NiSe2 in R-3m
functional: HSE06+D3(BJ)
calculated band-gap energy: 0.0 eV

Ca3LaRh4Sn8 in Cm
functional: PBEsol
calculated band-gap energy: 0.0 eV

NiPd3InBi in P3m1
functional: PBEsol
calculated band-gap energy: 0.0 eV

TlPbCl3 in Pnma, on the lattice of TlPbBr3
functional: r2SCAN
remark: doubtful: a control may not isolate what it is meant to, or may not be quite as described
calculated band-gap energy: 3.6 eV

Ti$_{3}$NbC$_{3}$ in Cmcm
functional: SOGGA
calculated band-gap energy: 0.0 eV

Au$_{6}$In$_{5}$ in C2/m, -3% strain applied along the [100] axis
functional: r2SCAN
calculated band-gap energy: 0.0 eV

ordered Sc$_{0.6}$Ga$_{0.4}$N in I$\bar{4}$m2, lattice fixed to that of In$_{3}$Ga$_{2}$N$_{5}$
functional: r2SCAN
calculated band-gap energy: 2.5 eV

Ba2RuCdO6 in Fm-3m
functional: BEEF-vdW
calculated band-gap energy: 0.0 eV

ordered Cd$_{0.75}$Zn$_{0.25}$Te$_{0.5}$Se$_{0.5}$ in Cm, P1 configuration, 50% heteroatomic pairs
functional: HSE06
calculated band-gap energy: 1.5 eV

V$_{2}$RuNi$_{3}$ in P4/mmm
functional: HSE06
calculated band-gap energy: 0.0 eV

Mg$_{3}$TeSe$_{2}$ in Immm, biaxial ε$_{∥}$ = +1%, (010) plane
functional: OFR2
calculated band-gap energy: 1.1 eV

ordered RbMg$_{0.5}$Zn$_{0.5}$F$_{3}$ in Fm$\bar{3}$m, lattice fixed to that of Rb$_{2}$MgCdF$_{6}$
functional: TPSSh
calculated band-gap energy: 6.6 eV

CdMg2ZnS4 in P3m1, P3m1 order with 40% unlike pairs
functional: HSE06
calculated band-gap energy: 3.1 eV

Ag2In2Te3Se in Pc
functional: HSE06
calculated band-gap energy: 1.1 eV

Ba5AuZn4 in P4/mmm, +1.5% uniaxial strain along [100]
functional: HSE06
calculated band-gap energy: 0.0 eV

ytterbium(II) selenide in Pm$\bar{3}$m, lattice fixed to that of PuSe
functional: PBEsol+SOC
remark: 4f levels left out
calculated band-gap energy: 0.2 eV
observed: unstrained YbSe (Fm-3m): optical gap = 1.5 eV (optical absorption)

AgCSe$_{3}$ in R$\bar{3}$c
functional: r2SCAN
calculated band-gap energy: 0.0 eV

C$_{12}$H$_{10}$As$_{2}$Te$_{2}$ in P1
functional: MN15
calculated band-gap energy: 3.0 eV

sulphur in Cmcm, at 6 gigapascals
functional: HSEsol
calculated band-gap energy: 1.2 eV
observed: S (native sulfur, Fddd) at ambient pressure: band gap = 2.6 eV (approximate)

TiMnTe4 in P-3m1, +3% biaxial strain in the (0001) plane
functional: HSE12s
calculated band-gap energy: 0.0 eV

TaCoNi$_{2}$ in Pmmn
functional: r2SCAN
calculated band-gap energy: 0.0 eV

sulfuric anhydride in P$\bar{4}$2$_{1}$c
functional: LC-ωPBE
calculated band-gap energy: 13.5 eV

MgMnRu$_{2}$ in R$\bar{3}$m, biaxial ε$_{∥}$ = +1.5%, (0001) plane
functional: HSE06
calculated band-gap energy: 0.0 eV

AlGaS$_{3}$ in Pmm2, lattice fixed to that of AlGaSe$_{3}$
functional: LDA
calculated band-gap energy: 1.3 eV